CaH2GeO4 (space group I-42d), at 6 GPa; r2SCAN (remark: doubtful: two programs disagree under PBEsol); shortest distance from Ge to its first shell of neighbours 1.750 Å; longest distance from Ge to its first shell of neighbours 1.750 Å
Ge6 Si5 Sn1 (space group Pm); PBE; shortest distance from Ge to its first shell of neighbours 2.384 Å; longest distance from Ge to its first shell of neighbours 2.636 Å
Ge2 Ni3 Ru1 Si2 (space group Pm); PBEsol; shortest distance from Ge to its first shell of neighbours 2.339 Å; longest distance from Ge to its first shell of neighbours 2.712 Å
Ge2 S1 Se3 Sn2 (space group Pm); r2SCAN+rVV10; shortest distance from Ge to its first shell of neighbours 2.418 Å; longest distance from Ge to its first shell of neighbours 2.584 Å
Ge3 Si5 Ta2 W2 (space group Pm); r2SCAN; shortest distance from Ge to its first shell of neighbours 2.662 Å; longest distance from Ge to its first shell of neighbours 2.743 Å
Ge1 N4 Si2 (space group P21/m); LDA; shortest distance from Ge to its first shell of neighbours 1.807 Å; longest distance from Ge to its first shell of neighbours 1.840 Å
ordered GeSe0.8Te0.2 (space group C2/m), at 1 GPa; r2SCAN (remark: doubtful); shortest distance from Ge to its first shell of neighbours 2.712 Å; longest distance from Ge to its first shell of neighbours 2.928 Å
Ge1 O8 Si2 Sn1 (space group C2), (001) in-plane biaxial strain of +3.6%; PBEsol (remark: doubtful); shortest distance from Ge to its first shell of neighbours 1.741 Å; longest distance from Ge to its first shell of neighbours 1.742 Å
Ge3 Ir2 Ni2 Si1 (space group Pm); PBEsol; shortest distance from Ge to its first shell of neighbours 2.363 Å; longest distance from Ge to its first shell of neighbours 2.831 Å
Co1 Ge1 Pt1 Si1 (space group Pm); PBE; shortest distance from Ge to its first shell of neighbours 2.383 Å; longest distance from Ge to its first shell of neighbours 2.853 Å
CoNi2GeSi2 (space group Pm); PBEsol; shortest distance from Ge to its first shell of neighbours 2.338 Å; longest distance from Ge to its first shell of neighbours 2.701 Å
Ge1 Hf1 O7 Y2 (space group Cm); PBEsol; shortest distance from Ge to its first shell of neighbours 1.748 Å; longest distance from Ge to its first shell of neighbours 1.799 Å
Ge1 O6 Si2 (space group C2); PBEsol; shortest distance from Ge to its first shell of neighbours 1.739 Å; longest distance from Ge to its first shell of neighbours 1.742 Å
ordered RuGe0.5Si0.5 (space group P21); PBEsol; shortest distance from Ge to its first shell of neighbours 2.430 Å; longest distance from Ge to its first shell of neighbours 2.994 Å
Ge6 Pb1 Si4 Sn1 (space group Pm); r2SCAN; shortest distance from Ge to its first shell of neighbours 2.403 Å; longest distance from Ge to its first shell of neighbours 2.711 Å
Ge2SiN4 (space group I-42d), -3.6% biaxial strain in the (001) plane, other dimensions held; PBEsol (remark: doubtful); shortest distance from Ge to its first shell of neighbours 1.823 Å; longest distance from Ge to its first shell of neighbours 1.825 Å
Ge1 O2 Pb1 (space group Cm); rev-vdW-DF2; shortest distance from Ge to its first shell of neighbours 1.901 Å; longest distance from Ge to its first shell of neighbours 1.978 Å
ordered Ge0.3Si0.7 (space group Cm); PBE; shortest distance from Ge to its first shell of neighbours 2.420 Å; longest distance from Ge to its first shell of neighbours 2.460 Å
WGeSi (space group Pm); PBE; shortest distance from Ge to its first shell of neighbours 2.633 Å; longest distance from Ge to its first shell of neighbours 2.742 Å
ordered Co2Si0.75Ge0.25 (space group Pm); PBEsol; shortest distance from Ge to its first shell of neighbours 2.312 Å; longest distance from Ge to its first shell of neighbours 2.567 Å
Ge1 Mo1 Si1 (space group P21/m); PBE; shortest distance from Ge to its first shell of neighbours 2.519 Å; longest distance from Ge to its first shell of neighbours 3.042 Å
Co1 Ge4 Ni2 Ru1 (space group Pm); PBEsol; shortest distance from Ge to its first shell of neighbours 2.296 Å; longest distance from Ge to its first shell of neighbours 2.811 Å
ordered NiGe0.5Si0.5 (space group P21/m); PBEsol; shortest distance from Ge to its first shell of neighbours 2.327 Å; longest distance from Ge to its first shell of neighbours 2.779 Å
Ge4 Ni3 Pd1 (space group Pm); PBEsol; shortest distance from Ge to its first shell of neighbours 2.301 Å; longest distance from Ge to its first shell of neighbours 2.813 Å
ordered Sn0.5Ge0.5Se2 (space group P2/m); PBE+D3(BJ); shortest distance from Ge to its first shell of neighbours 2.603 Å; longest distance from Ge to its first shell of neighbours 2.605 Å
C1 Ge2 Si3 (space group Cm); PBEsol; shortest distance from Ge to its first shell of neighbours 2.269 Å; longest distance from Ge to its first shell of neighbours 2.488 Å
Ge1 Ni3 Pt1 Si3 (space group Pm); PBEsol; shortest distance from Ge to its first shell of neighbours 2.362 Å; longest distance from Ge to its first shell of neighbours 2.574 Å
GeSi3 (space group C2/m); PBE; shortest distance from Ge to its first shell of neighbours 2.411 Å; longest distance from Ge to its first shell of neighbours 2.450 Å
Ge1 Ni2 Pd2 Si3 (space group Pm); r2SCAN; shortest distance from Ge to its first shell of neighbours 2.405 Å; longest distance from Ge to its first shell of neighbours 2.749 Å
TiNbGe2Si2 (space group C2); PBEsol; shortest distance from Ge to its first shell of neighbours 2.560 Å; longest distance from Ge to its first shell of neighbours 3.288 Å
magnesium germanium nitride (space group R3m), at 5 GPa; PBEsol (remark: doubtful); shortest distance from Ge to its first shell of neighbours 1.765 Å; longest distance from Ge to its first shell of neighbours 1.765 Å
Ge2 N2 O1 (space group Cc); PBEsol; shortest distance from Ge to its first shell of neighbours 1.794 Å; longest distance from Ge to its first shell of neighbours 1.859 Å